Computed values

| compound | symmetry | lab value | method | result |
|---|---|---|---|---|
| Au2SnO4 | P21, monoclinic | - | r2SCAN+rVV10 | density ρ 9.57 g/cm3; signed distance to the hull of all other phases (positive above) 67 meV atom⁻¹; cohesive energy (E_coh) 4.07 eV per atom |
| SrMgVF6 | Cccm, orthorhombic | - | r2SCAN+U | density ρ 3.76 g/cm3 |
| NiMn2O4 | P4122 | - | r2SCAN+U | density ρ 5.21 g/cm3; signed distance to the hull of all other phases (positive above) -10 meV atom⁻¹ |
| LiMnC | Pbcm, orthorhombic | - | r2SCAN | density ρ 3.81 g/cm3; signed distance to the hull of all other phases (positive above) 60 meV atom⁻¹; cohesive energy (E_coh) 4.17 eV per atom; D(E_F) 0.08 per eV per atom |
| CuZn2FeO4 | P-3m1, trigonal | - | r2SCAN | density ρ 5.59 g/cm3; signed distance to the hull of all other phases (positive above) 48 meV atom⁻¹; cohesive energy (E_coh) 4.25 eV per atom |
| VMo2Cr | P4/nmm, tetragonal | - | r2SCAN | density ρ 8.44 g/cm3; signed distance to the hull of all other phases (positive above) 78 meV atom⁻¹; cohesive energy (E_coh) 4.88 eV per atom; D(E_F) 0.48 per eV per atom |
| InTaF3 | Cmcm, orthorhombic | - | r2SCAN | density ρ 6.45 g/cm3; signed distance to the hull of all other phases (positive above) 244 meV atom⁻¹; cohesive energy (E_coh) 4.86 eV per atom; D(E_F) 0.13 per eV per atom |
| Ir3Pt2P2 | P4/nmm, tetragonal | - | r2SCAN+rVV10 | density ρ 16.84 g/cm3; signed distance to the hull of all other phases (positive above) 13 meV atom⁻¹; cohesive energy (E_coh) 6.42 eV per atom; D(E_F) 0.32 per eV per atom |
| Ti2VTeSe4 | P3, trigonal | - | r2SCAN+rVV10 | density ρ 5.62 g/cm3; signed distance to the hull of all other phases (positive above) 17 meV atom⁻¹; cohesive energy (E_coh) 4.67 eV per atom; D(E_F) 0.35 per eV per atom |
| MoS2 | P42/nmc | MoS2 (hexagonal, molybdenite, P63/mmc): density = 5.06 g/cm³ (288 K) | rev-vdW-DF2 | density ρ 3.80 g/cm3; signed distance to the hull of all other phases (positive above) 684 meV atom⁻¹; D(E_F) 0.83 per eV per atom |
| Cu3TaO4 | I-42m, tetragonal | - | r2SCAN | density ρ 7.26 g/cm3; signed distance to the hull of all other phases (positive above) 260 meV atom⁻¹; cohesive energy (E_coh) 5.26 eV per atom; D(E_F) 0.12 per eV per atom |
| PtCu2P2 | I4/mcm | - | r2SCAN+rVV10 | density ρ 8.75 g/cm3; signed distance to the hull of all other phases (positive above) 310 meV atom⁻¹; cohesive energy (E_coh) 4.46 eV per atom; D(E_F) 0.19 per eV per atom |